Crystal & Space group & Functional & Remark & Result \\
\hline
orthorhombic Mn₂Hg₅Ga & Pbam & r²SCAN & not the ground state & E_f 0.08 eV/atom \\
monoclinic La₂Fe₂Al₂C & C2/m & PBEsol & - & V/N 18.1 Å^3/atom \\
Pb4SnS5 & R-3m & PBEsol & - & V/N 25.3 Å^3/atom \\
tetragonal Ag₄Mg₅Al & P4/mmm & PBEsol & - & N(E) within ~0.2 eV of E_F 0.296 states/eV per atom \\